Calculated properties

ωB97M-V/C-PCM//B3LYP-D4 run on Si-Si cleavage by HF2⁻(aq) in SiGe modeled as the SiF3-Si(SiH3)2GeH3 cluster, explicit solvation by 3 further H2O, 1 mol dm⁻³ etchant, by an associative mechanism (remark: this method missed its lab check; no saddle was found, so a constrained structure stands in for it) finished: Gibbs free energy change at 25 °C from the separated reactants to transition state 1 (Si-F bond-forming step) = 29.2 kJ mol⁻¹
PBEsol on HSE06 geometries run on α-Al2O3 (space group R-3c), defect pair of Hf on the Al site and La on the Al site, charge +2, spin 1/2, about C1 symmetry, nucleus: Al with 6 O at 1.78 to 2.03 Å, 1.97 Å from the atom with the most spin (remark: the isotropic part lacks core polarization) finished: ²⁷Al Fermi contact coupling A_iso = -11.2 MHz, ²⁷Al anisotropic hyperfine constant b (A∥ = a + 2b) = 0.64 MHz